Simulation summary

Se-doped AlAs (F-43m, 6.25% of As sites substituted, 1.4×10²¹ cm⁻³), neutral dopants in a periodic supercell, undoped r2SCAN lattice parameters, without SOC; r²SCAN (remark: the same calculation in HSE06 missed its lab check); calculated band gap change of the undoped host at the same electron concentration in a jellium background -0.020 eV; electron optical effective mass (undoped host, same electron concentration, jellium background) 0.438 m_0; unscreened plasma energy ħω_p of the undoped host at the same electron density in jellium 2.07 eV
MgZnO2 (Pmc21) with Sb on 6.25% of the Zn sites (1.3×10²¹ cm⁻³), ordered alloy, periodic array of neutral dopants, at the undoped r2SCAN lattice, site symmetry m, no spin-orbit coupling; LAK on r2SCAN geometries (remark: the same calculation in HSE06 missed its lab check; another form is close in energy, and other methods may prefer it); calculated band gap change of the undoped host at the same electron concentration in a jellium background -0.011 eV; blue shift of the absorption edge of the undoped host at the same electron concentration in jellium 1.085 eV; electron optical effective mass (undoped host, same electron concentration, jellium background) 0.504 m_0; unscreened plasma energy ħω_p of the undoped host at the same electron density in jellium 1.90 eV
anatase TiO₂ (I41/amd) containing 4.6×10²⁰ cm⁻³ substitutional Cl on O sites (0.781% site fraction), neutral dopants repeated periodically, r2SCAN lattice constants of the undoped host, site symmetry m (C_s), SOC neglected; r²SCAN (remark: the same calculation in HSE06 missed its lab check; another form is close in energy, and other methods may prefer it); calculated band gap change of the undoped host at the same electron concentration in a jellium background 0.021 eV; electron optical effective mass (undoped host, same electron concentration, jellium background) 0.773 m_0; unscreened plasma energy ħω_p of the undoped host at the same electron density in jellium 0.903 eV
Al-doped cubic ZnS (F-43m) with 6.25% of the Zn sites substituted (1.6×10²¹ cm⁻³), neutral dopants in a periodic supercell, undoped r2SCAN lattice parameters, without SOC; r²SCAN (remark: the same calculation in HSE06 missed its lab check); calculated band gap change of the undoped host at the same electron concentration in a jellium background -0.031 eV
GaSb (F-43m) with Cd on 1.56% of the Ga sites (2.7×10²⁰ cm⁻³), periodic array of neutral dopants, at the undoped r2SCAN+rVV10 lattice, no spin-orbit coupling; TASK on r2SCAN geometries (remark: the same calculation in HSE06 missed its lab check); calculated host band gap change from the same number of free holes alone (jellium countercharge, no dopant atoms) 0.000 eV; absorption-edge upshift ΔE (undoped host + jellium, same hole concentration p) 0.321 eV; m*_opt (undoped host + jellium, same hole concentration) 0.293 m_0; unscreened plasma energy of the pristine host with as many holes and a uniform compensating background charge 1.14 eV
Cd-substituted GaAlAs₂ (P-4m2, 6.25% of Ga atoms replaced, dopant density 6.8×10²⁰ cm⁻³), neutral dopants arranged periodically in an ordered alloy, fixed undoped r2SCAN cell, without spin-orbit interaction; TASK on r2SCAN geometries (remark: the same calculation in HSE06 missed its lab check); calculated host band gap change from the same number of free holes alone (jellium countercharge, no dopant atoms) 0.015 eV; m*_opt (undoped host + jellium, same hole concentration) 0.481 m_0; unscreened plasma energy of the pristine host with as many holes and a uniform compensating background charge 1.40 eV
Te-site-doped 2H-MoTe₂ (P63/mmc) with an atomic ratio As/(Te + As) of 1% (2.6×10²⁰ cm⁻³), layered bulk, neutral dopants in a periodic supercell, undoped r2SCAN+rVV10 lattice parameters, without SOC; TASK on r2SCAN+rVV10 geometries (remark: the same calculation in HSE06 missed its lab check); calculated host band gap change from the same number of free holes alone (jellium countercharge, no dopant atoms) 0.002 eV
Si-doped GaP (F-43m, 6.25% of Ga sites substituted, 1.5×10²¹ cm⁻³), neutral dopants in a periodic supercell, undoped r2SCAN lattice parameters, without SOC; LAK on r2SCAN geometries (remark: the same calculation in HSE06 missed its lab check); calculated band gap change of the undoped host at the same electron concentration in a jellium background -0.001 eV
heavily doped GaSb (F-43m) with 3.12% substitution of Sb by C ([C] = 5.5×10²⁰ cm⁻³), periodic impurity array (q = 0), undoped r2SCAN+rVV10 latt. params., w/o SOC; TASK on r2SCAN geometries (remark: the same calculation in HSE06 missed its lab check); calculated host band gap change from the same number of free holes alone (jellium countercharge, no dopant atoms) 0.001 eV; absorption-edge upshift ΔE (undoped host + jellium, same hole concentration p) 0.505 eV; m*_opt (undoped host + jellium, same hole concentration) 0.307 m_0; unscreened plasma energy of the pristine host with as many holes and a uniform compensating background charge 1.57 eV
ZnO (P63mc) at a doping level of 2.6×10²¹ cm⁻³ (6.25% substitution of Zn by Tl), neutral dopants in a periodic supercell, undoped r2SCAN lattice parameters, without SOC; r²SCAN (remark: the same calculation in HSE06 missed its lab check); calculated band gap change of the undoped host at the same electron concentration in a jellium background -0.057 eV; blue shift of the absorption edge of the undoped host at the same electron concentration in jellium 1.958 eV; electron optical effective mass (undoped host, same electron concentration, jellium background) 0.583 m_0; unscreened plasma energy ħω_p of the undoped host at the same electron density in jellium 2.50 eV
InGaZnO4 (R3m) with V on 11.1% of the Zn sites (1.4×10²¹ cm⁻³), crystal with Ga and Zn in separate layers, periodic array of neutral dopants, at the undoped r2SCAN lattice, no spin-orbit coupling; LAK on r2SCAN geometries (remark: the same calculation in HSE06 missed its lab check); calculated band gap change of the undoped host at the same electron concentration in a jellium background 0.017 eV; blue shift of the absorption edge of the undoped host at the same electron concentration in jellium 1.343 eV; electron optical effective mass (undoped host, same electron concentration, jellium background) 0.465 m_0; unscreened plasma energy ħω_p of the undoped host at the same electron density in jellium 2.01 eV
GaAlAs₂ in the P-4m2 structure with 12.5% Cd occupancy of the Ga sublattice (1.4×10²¹ cm⁻³), neutral dopants arranged periodically in an ordered alloy, fixed undoped r2SCAN cell, without spin-orbit interaction; LAK on r2SCAN geometries (remark: the same calculation in HSE06 missed its lab check); calculated host band gap change from the same number of free holes alone (jellium countercharge, no dopant atoms) 0.018 eV; absorption-edge upshift ΔE (undoped host + jellium, same hole concentration p) 0.340 eV; m*_opt (undoped host + jellium, same hole concentration) 0.529 m_0; unscreened plasma energy of the pristine host with as many holes and a uniform compensating background charge 1.89 eV